Simulation summary

| Compound | Space group | Case | Theory | Remark | Result |
|---|---|---|---|---|---|
| SrPbCuO3 | Imm2 | (100) surface, 5.3 Å film | MACE-MPA-0 (machine-learned potential) | - | surface energy 0.81 J/m2 |
| layered hexagonal aluminium nitride | - | neutral interstitial N (N<sub>i</sub>), 48-atom cell | SCAN | - | net spin moment of the cell 1 μB; largest spin moment on one atom 0.286 μB |
| ordered CdS<sub>0.5</sub>Te<sub>0.5</sub> | P3m1 | neutral Cd vacancy (V<sub>Cd</sub>) (next to 3 S and 1 Te), 36-atom cell, from the pure elements | PBE+D4 | doubtful: it includes the strain energy of another functional's geometry | defect formation energy 2.05 eV |
| ordered Zr<sub>0.75</sub>Ti<sub>0.25</sub>Se<sub>2</sub> | Pmm2 | - | PBE+D3(BJ) | - | energy of formation -1.14 eV/atom |
| CdI2-type platinum(IV) selenide | - | two-dimensional structure, 5 layers | PBE+D3(BJ) | - | density of states within about 0.2 eV of the Fermi level 0.203 states/eV per atom |
| MgPbSSe | R3m | - | DFT (PBE) | - | elastic constant C13 39.48 GPa; elastic constant C33 95.76 GPa; elastic constant C44 35.66 GPa; Poisson's ratio (Hill average) 0.276; longitudinal speed of sound in a polycrystal 4.020 km/s; transverse speed of sound in a polycrystal 2.236 km/s |
| InGaSSe | P63mc | sheet, 1 layer | r2SCAN+D3(BJ) | - | energy of formation -0.65 eV/atom |
| PdPt3 | Pm-3m | (111) surface, 9.1 Å film | DFT-LDA | doubtful: it includes the strain energy of another functional's geometry | surface energy 2.03 J/m2 |
| Hf<sub>2</sub>ZrSe<sub>2</sub>S<sub>4</sub> | - | two-dimensional structure | DFT (PBE) | - | ionization energy 5.87 eV |
| PdAu2 | - | (001) film, about 12 Å thick, with Ag for the outermost Au | revPBE | - | density of states within about 0.2 eV of the Fermi level 0.400 states/eV per atom |
| ordered Hf<sub>0.5</sub>Zr<sub>0.5</sub>O<sub>2</sub>(010) slab | Pc | 15.0 Å film | DFT-LDA | - | electron affinity 3.85 eV |
| InN (indium mononitride) | - | (11-20) facet, 7.1 Å film | PBE+D4 | - | ionization energy 5.34 eV |